DFT results

Calculations on (0001) cleavage through a layer of substitutional Ga on Ru sites in Ru [No. 194] (Ga areal density 3.95 nm⁻², i.e. 1 per 4 in-plane primitive cells, uncharged cell, interlayer spacing 2.13 Å at the cut) with r²SCAN+rVV10 on r²SCAN geometries (remark: the same calculation in r2SCAN missed its lab check; r2SCAN probably overstates the clean faces' magnetism) yield a change in the relaxed work of separation per Ga atom (its segregation energy from the crystal to the new surface, negative if it embrittles) of -1.37 eV and a relative change in the relaxed work of separation (from the pure crystal's) of -13.3 %.